Ti4Ga2Sn5Ge in Cm, No. 8 / r2SCAN / unit-cell edge length a 7.738 Å / lattice parameter b 7.934 Å / lattice parameter c 7.728 Å / calculated density 7.209 g/cm^3 / nearest-neighbor distance averaged over all atoms 2.793 Å / lattice angle β of the conventional cell 104.5 deg
Ta2NbSbO10 in Pm, +3% biaxial strain in the (010) plane / PBEsol / unit-cell edge length a 5.425 Å / lattice parameter b 3.555 Å / lattice parameter c 12.81 Å / calculated density 4.951 g/cm^3 / nearest-neighbor distance averaged over all atoms 1.880 Å / shortest Nb–neighbor distance in the first coordination shell 1.807 Å
TaRhNi2 in P4/mmm, No. 123 / r2SCAN / unit-cell edge length a 3.694 Å / lattice parameter c 3.771 Å / calculated density 12.95 g/cm^3 / nearest-neighbor distance averaged over all atoms 2.612 Å
Mo4ReS9Te in Cm, No. 8, biaxial ε_∥ = -0.8%, (001) plane / rVV10 / unit-cell edge length a 18.02 Å / lattice parameter b 3.251 Å / lattice parameter c 9.905 Å / calculated density 5.671 g/cm^3 / nearest-neighbor distance averaged over all atoms 2.446 Å / shortest Re–neighbor distance in the first coordination shell 2.409 Å
Y2Ni3MnGe4 in P-4m2, No. 115, biaxial ε_∥ = -1.6%, (001) plane / r2SCAN / unit-cell edge length a 3.971 Å / lattice parameter c 10.18 Å / calculated density 7.234 g/cm^3 / nearest-neighbor distance averaged over all atoms 2.512 Å / shortest Y–neighbor distance in the first coordination shell 3.038 Å / maximum distance from Y to its first-shell neighbors 3.293 Å
Cr5NiS8 in P2/m, No. 10 / r2SCAN / unit-cell edge length a 6.058 Å / lattice parameter b 3.460 Å / lattice parameter c 11.19 Å / calculated density 4.073 g/cm^3 / nearest-neighbor distance averaged over all atoms 2.397 Å / lattice angle β of the conventional cell 91.24 deg
Cr3C2 in Cmcm, No. 63, biaxial ε_∥ = +2%, (001) plane / r2SCAN / unit-cell edge length a 2.868 Å / lattice parameter b 9.355 Å / lattice parameter c 6.736 Å / calculated density 6.616 g/cm^3 / nearest-neighbor distance averaged over all atoms 1.967 Å / shortest Cr–neighbor distance in the first coordination shell 1.934 Å [lab value: unstrained Cr3C2 (Pnma): density = 6.68 g/cm³ (288 to 298 K)]
RbTaP2O8 in C2/m, No. 12 / HSE06 / unit-cell edge length a 8.770 Å / lattice parameter b 5.219 Å / lattice parameter c 8.593 Å / calculated density 3.856 g/cm^3 / nearest-neighbor distance averaged over all atoms 1.682 Å / lattice angle β of the conventional cell 92.32 deg
LaCuO3 in Pm-3m, No. 221, at 16 GPa / r2SCAN / unit-cell edge length a 3.751 Å / calculated density 7.880 g/cm^3 / nearest-neighbor distance averaged over all atoms 2.031 Å / shortest Cu–neighbor distance in the first coordination shell 1.875 Å / maximum distance from Cu to its first-shell neighbors 1.875 Å / relative volume variation -6.844 %
Cs2KHSe2O8 in C2/m, No. 12 / HSE06 / unit-cell edge length a 11.13 Å / lattice parameter b 6.143 Å / lattice parameter c 8.757 Å / calculated density 3.660 g/cm^3 / nearest-neighbor distance averaged over all atoms 1.835 Å / lattice angle β of the conventional cell 116.3 deg
CsMnFeCl6 in P312, No. 149 / r2SCAN (remark: not the ground state) / unit-cell edge length a 6.419 Å / lattice parameter c 7.849 Å / calculated density 2.705 g/cm^3 / nearest-neighbor distance averaged over all atoms 2.534 Å
PdCo2Pt5Ni2 in P2/m, No. 10, uniaxial [100] strain of +1% / r2SCAN / unit-cell edge length a 4.657 Å / lattice parameter b 2.700 Å / lattice parameter c 11.00 Å / calculated density 15.93 g/cm^3 / nearest-neighbor distance averaged over all atoms 2.629 Å / shortest Ni–neighbor distance in the first coordination shell 2.639 Å